DFT results

At the PBEsol level, substitutional selenium on the sulfur site (site 1 of 2) in Cs₂Ni₃S₄ in P6₃/mmc (site fraction 1/16) shows a substitutional energy of 0.36 eV.

According to PBEsol, substitutional cadmium on the indium site in Rh₂InSi in P4/mmm (site fraction 1/8) has a substitutional energy of -0.16 eV.